Simulation summary

According to transition-state theory on HSE06-D3(BJ)//r2SCAN+rVV10, the reaction Ru(tmm)(CO)3 → Ru(tmm)(CO)2* + CO (Ru(tmm)(CO)3 = tricarbonyl(trimethylenemethane)ruthenium) at a full inhibitor layer of benzoic acid (bound by PhCOOH + NH2* → C7H5O2* + NH3; 4.3 per nm²), less one molecule per cell, on amorphous Si3N4 with 4.3 NH2 and 4.3 NH per nm² (1.16 nm² cell, gas at 10 Pa) (remark: not checked against measurements; a higher saddle may lie on the way; from a constrained structure, not a true saddle; its edge-sharing tetrahedra may be unusually reactive; one patch of a glass that a learned potential made; the slab has a lower form; with estimated vibrations) has a log10 of the rate constant of the reaction from the adsorbed state in s⁻¹ (250 °C) of -18.7.
According to DFT-HSE06, the complex formed by a nitrogen monovacancy and a silicon-for-aluminum substitution in wurtzite AlN (ground-state configuration in each charge state) (remark: not checked against measurements) has a relaxation volume (charge -1, Fermi level at the valence band top) of -0.9 Å³, a relaxation volume (charge -1, Fermi level at the conduction band bottom) of -7.9 Å³, a slope of the formation energy with tensile biaxial strain in the (001) plane (charge -1, Fermi level at the valence band top) of 74 meV/%, a slope of the formation energy with tensile strain under uniaxial stress along [100] (charge -1, Fermi level at the valence band top, minimum over orientations) of -17 meV/% and a slope of the formation energy with tensile strain under uniaxial stress along [100] (charge -1, Fermi level at the valence band top, maximum over orientations) of 48 meV/%.
At the rev-vdW-DF2 level, the reaction NH* → H* + N* on Ni/Si-terminated NiSi(111) shows a N-H distance in the transition state (breaking bond) of 1.56 Å, a magnitude of the transition state's imaginary frequency (rigid slab) of 1349 cm-1, a net Bader charge on the adsorbate in the transition state of -1.99 e and a zero-point correction to the forward barrier of -0.17 eV.
At the r2SCAN+rVV10 level, the reaction Si-N + H2S → Si-SH + H-N of one molecule with one Si-N bond in amorphous Si₃₆N₂₂C₂₈H₅₄ (SiCN:H, [H] = 39 at.%) (breaking one 1.79 Å bond picked to give a low-energy product, where the target Si has 4 bonds to N and the outgoing N has 3 to Si, the breaking one meeting the others at 112° and 127°) (remark: this method missed its lab check on reaction energies; the glass is a bond-switching model) shows a free energy of reaction (each gas at 1 bar, 25 °C) of -0.62 eV, a free energy of reaction (each gas at 1 bar, 400 °C) of 0.00 eV and a free energy of reaction (each gas at 1 bar, 900 °C) of 0.77 eV.